Calculations on B$_2$PSb in R3m (+2% [11$\bar{2}$0] uniaxial strain, lateral dimensions fixed) with SevenNet-l3i5+D3(BJ) (machine-learned potential) yield a lowest zone-centre optic mode frequency (negative when imaginary) of 77.26 cm⁻¹.
Calculations on P$_2$Te$_5$ in C2/m (lattice parameters set to As$_2$Te$_5$ values) with rVV10 yield a lowest zone-centre optic mode frequency (negative when imaginary) of 39.49 cm⁻¹.
With GGA-PBEsol, we obtain for LaCoSi in I41md a lowest zone-centre optic mode frequency (negative when imaginary) of 42.60 cm⁻¹.
Calculations on NiCuAl$_2$ in P$\bar{6}$m2 with r²SCAN yield an electron-phonon resistivity at 300 K of 8.1 micro-ohm cm.